Computed values

Q: What does r2SCAN+rVV10 give for a bilayer of BiTeCl (Te-Bi-Cl from the bottom) on BiTeCl (Cl-Bi-Te from the bottom) with its upper layer shifted 5/6 of the cell's long diagonal from AcB BaC stacking (sites lettered from the bottom, anions in capitals, AcB CbA is at 1/3) (remark: not checked against measurements)?
A: The energy of this stacking minus that of AcB CbA stacking is 55.48 meV per unit cell and the interlayer separation measured between the facing planes of atoms is 3.806 Å.